DFT results

formula	symmetry	system	theory	remark	result
GaAl2P2As	P3m1	+2% uniaxial strain along [11-20]	DFT (PBEsol)	without LO-TO splitting	highest zone-center phonon 430 cm-1
Ga3NPBi	P1	-	DFT (PBEsol)	-	density of states within about 0.4 eV of the Fermi level 0.227 states/eV per atom; highest zone-centre vibration of the computed cell 547.7 cm⁻¹
Ag4PdY	F-43m	-	vdW-DF2	-	volume 21 Å³/atom
Mg2BeN2	I4/mmm	-	DFT (PBEsol)	-	calculated smallest direct gap 1.578 eV
PtSrGe2Si	I4mm	-	r2SCAN meta-GGA	-	density 7.632 g/cm³; mean distance to the nearest neighbour 2.621 Å; lattice constant a 4.471 Å; lattice constant c 9.929 Å; mean distance from the Pt site to its 5 nearest neighbours 2.498 Å
Pb4CdSTe4	R-3m	+3% uniaxial strain along [1-100]	HSE06 hybrid DFT	-	calculated smallest direct gap 1.066 eV; energy relative to the unstrained cell 3.337 meV/atom; uniaxial stress, positive in tension 1.063 GPa
Sc3GeSe2	Immm	-	DFT (PBEsol)	-	lattice constant a 3.830 Å; lattice constant b 5.404 Å; lattice constant c 11.53 Å; density 5.085 g/cm³; mean distance to the nearest neighbour 2.681 Å
wurtzite GaP	P63mc	+2.4% (10-10) biaxial strain	r2SCAN meta-GGA	-	energy relative to the unstrained cell 13.47 meV/atom; mean in-plane stress, positive in tension 4.394 GPa
YKSe2	C2/m	-	DFT (PBEsol)	doubtful: it relaxed to a cell whose proportions differ from the given one's by over 8%	static dielectric constant 13
Ta2BaSe6	P-31m	-	HSE12s	-	calculated band gap 1.8 eV
LaInF6	Fm-3m	-	HSE06+BSE	doubtful	binding energy of the lowest direct exciton 2.410 eV; energy of the lowest bright exciton 6.142 eV; refractive index at 589 nm with excitons 1.483
CdBeO2	I-42d	at a pressure of 6 GPa	r2SCAN+D3(BJ)-ATM	-	volume 10 Å³/atom